Simulation summary

Formula & Symmetry & System & Theory & Remark & Result & lab value \\
\hline
ε-indium sulfide(0001) & - & 5.8 Å thick film & PW91 & doubtful: it includes the strain energy of another functional's geometry & surface energy 0.25 J/m2 & - \\
chalcopyrite CuTlSe$_2$(110) & - & 8.3 Å thick film & GGA-PBEsol & - & electron affinity 4.75 eV & - \\
Ga3PAsSb & P3m1 & Se substituting for Sb, 1 in 4 & LDA & - & calculated gap between filled and empty levels 0.000 eV & - \\
cubic ordered ZnTe$_{0.75}$S$_{0.25}$ & P$\bar{4}$3m, no. 215 & Cu incorporated on the Zn sublattice, x_Cu = 6.25% & GGA-PBE & - & lattice constant a 5.981 Å; mean distance from the doped site to its 4 nearest neighbours 2.533 Å; change in volume per atom -1.033 % & - \\
rock-salt sodium hydride(110) & - & 5.1 Å thick film & PBE0@PBE & - & calculated band gap 3.89 eV & - \\
orthorhombic HfTiN & Cmmm, no. 65 & - & PET-OMat-S (machine-learned potential) & - & lowest optical phonon at the zone centre (negative if imaginary) 60.46 cm⁻¹ & - \\
rock-salt rubidium chloride(001) & Fm$\bar{3}$m, no. 225 & 9.8 Å thick film & HSE06@PBE & - & ionization potential 7.06 eV & - \\
monoclinic Li$_7$VAs$_4$ & C2/c, no. 15 & Si incorporated on the As sublattice (site 2 of 2), 1 of 8 replaced & GGA-PBEsol & doubtful & net spin moment of the cell 0.413 μB; largest spin moment on one atom 0.056 μB & - \\
monoclinic AlIn$_3$N$_2$P$_2$ & Cm, no. 8 & - & GGA-PBE & - & formation energy -0.15 eV/atom & - \\
rhombohedral BiSb$_3$Se$_6$ & R3m, no. 160 & P incorporated on the Se sublattice (site 3 of 6), x_P = 4.17% & PBE+D3(BJ) & - & lattice constant a 4.029 Å; lattice constant c 56.14 Å; mean distance from the doped site to its 3 nearest neighbours 2.720 Å; change in volume per atom -1.511 % & - \\
gallium(II) sulfide & - & Ge incorporated on the Ga sublattice in a sheet, 1 of 18 replaced & HSE & - & ionization potential 4.25 eV & - \\
trigonal InBNSb & P3m1, no. 156 & -1.2% biaxial strain in the (0001) plane, indexed on the ordered cell & GGA-PBEsol & - & density of states within about 0.4 eV of the Fermi level 0.154 states/eV per atom & - \\
MgZnO2 & P3m1 & neutral Mg-on-Zn antisite, 36-atom cell & GGA-PBEsol & - & mean outward shift of the defect site's first shell of neighbours -0.005 Å; largest shift of a host atom 0.028 Å & - \\
alpha-tin monoxide & - & Cu incorporated on the Sn sublattice, biaxial ε$_∥$ = -0.75% on (001), doping level 1/16 & vdW-DF-C09 & doubtful: it includes the strain energy of another functional's geometry & substitution energy 2.28 eV & - \\
Y4Ti3NiO12 & P-1 & - & GGA-PBE & not the ground state; doubtful & density of states within about 0.4 eV of the Fermi level 0.337 states/eV per atom; spin polarisation near the Fermi level 7.66 %; largest spin moment on one atom 1.177 μB; energy of mixing from YTiO3 and YNiO3 in the Pnma structure -97.19 meV/atom & - \\
rhombohedral BiInSe$_3$ & R3m, no. 160 & 2D sheet, number of layers: 1 & PBE+D3(BJ) & - & mean distance to the nearest neighbour 2.795 Å; height between the outermost atoms 6.713 Å; lattice constant a 4.039 Å & - \\
Sn3GeHf2N8 & Pm & - & GGA-PBEsol & - & volume 16.0 Å³/atom & - \\
orthorhombic SrGa$_2$Al$_2$(010) & Imm2, no. 44 & 8.9 Å thick film & PET-OMAD-S (machine-learned potential) & - & surface energy 0.72 J/m2 & - \\
SnZnSe2 & R3m & sheet, 3 layers & GGA-PBE & doubtful: the gap is so narrow that the bands may be crossed or inverted & calculated smallest direct gap 0.387 eV & - \\
tetragonal germanium(001) & P4$_3$2$_1$2, no. 96 & 5.4 Å thick hydrogen-passivated film & HSE & - & ionization potential 5.57 eV & - \\
monoclinic Co$_3$Ni$_2$ & C2/m, no. 12 & - & WC & - & magnetic moment 1.23 μB/atom & Co0.6Ni0.4 (alloy, Fm-3m): saturation moment per atom 1.33 μB \\
rhombohedral Ga$_2$NP & R3m, no. 160 & Ge incorporated on the P sublattice, 1 of 7 replaced & WC & doubtful: it includes the strain energy of another functional's geometry & substitution energy 1.56 eV & - \\
orthorhombic ZrMoIr$_2$Si$_2$(100) & Pmn2$_1$, no. 31 & 7.6 Å thick film & LDA & doubtful: it includes the strain energy of another functional's geometry & surface energy 2.94 J/m2 & - \\
1T-tantalum disulfide & - & - & r2SCAN+D3(BJ) & - & lattice constant a 3.364 Å; lattice constant c 5.916 Å; density 7.020 g/cm³; mean distance to the nearest neighbour 2.465 Å; mean spacing of the layers 5.916 Å & a = 3.365, c = 5.853 Å (1T, subcell, modified by charge density waves), density 7.16 g/cm³ (1s, x-ray) \\